Calculated properties

According to r2SCAN, the (Ag_Zn + V_Zn) complex in zincblende ZnS (remark: the host may rearrange around Ag_Zn–v_Zn(0); Ag_Zn–v_Zn can rearrange into a lower defect) has a binding energy (positive if they attract) (Ag_Zn(0) + v_Zn(0) → Ag_Zn–v_Zn(0)) of 0.43 eV.
According to r2SCAN+U, a Cs2KFeF6(110) slab (space group Fm-3m, cubic) (outermost layer 2 F, subsurface Cs2KFeF2) has a surface energy of 0.40 J/m2.
At the r2SCAN level, the (20-1) surface of HfAu4Zn (space group C2/m) (ending in half a plane of Au2Zn over Au) shows a work function of 4.15 eV.
At the r2SCAN level, a B2 NiSi(111) slab (outermost layer half a plane of Ni, subsurface Si) shows a surface energy of 0.61 J/m2.
According to r2SCAN, a TiGeSi(11-1) slab (space group C2/c, monoclinic) (outermost layer Ge, subsurface Si) has a work function of 4.43 eV.
At the r2SCAN+rVV10 level, the (310) surface of AgNbO(SeO3)2 (space group Cmcm) (ending in OSe (out of O2Se) over 2 O, half a plane of Ag, Se, 2 O, O (out of O2Se) and Nb2O2, from the bulk band edges) shows an electron affinity of 3.67 eV.
According to r2SCAN with HSE06 band edges, Hf vacancy in Hf3O3N2 (space group Cmcm) (site 4c at 0 0.19 0.25, in the growth that favours it most) has a formation energy with Fermi level at valence band top (charge +2) of 3.80 eV, a formation energy with Fermi level at valence band top (charge +1) of 5.30 eV, a formation energy with Fermi level at valence band top (charge 0) of 7.17 eV, a formation energy with Fermi level at valence band top (charge -1) of 9.66 eV, a formation energy with Fermi level at valence band top (charge -3) of 14.12 eV and a formation energy with Fermi level at valence band top (charge -4) of 15.83 eV.
At the HSE06 level, a C12H8AgN2O4(010) slab (space group P2_1/c, monoclinic) (outermost layer H (out of CH), subsurface N, half a plane of C, O (out of CO), H, half a plane of C, C (out of CO), half a plane of C, C, C (out of CH) and H, from the bulk band edges) shows an electron affinity of 5.31 eV.
According to HSE06, the (Sc_Al + V_Al) complex in AlN (remark: Sc_Al–v_Al can rearrange into a lower defect) has a net spin moment (charge -1) of 2 μB, a net spin moment (charge -2) of 1 μB and a net spin moment (charge -3) of 0 μB.
According to r2SCAN+rVV10 with HSE06 band edges, the H_i defect in MoSeS (space group P-3m1, trigonal) (in the growth limit that most favours this defect) (remark: further charges may be stable) has a formation energy with Fermi level in mid gap of 1.85 eV.
According to r2SCAN+rVV10 with HSE06 band edges, the Mg_Y defect in Ba2YAlSe5 (space group P-1, triclinic) has a unpaired electrons (charge +1) of 0.00, a unpaired electrons (charge 0) of 1 and a unpaired electrons (charge -1) of 0.00.
At the r2SCAN+rVV10 level, a Sn2TeSe6(40-1) slab (space group C2/m, monoclinic) (outermost layer Se, subsurface Sn, from the bulk band edges) shows an electron affinity of 5.29 eV.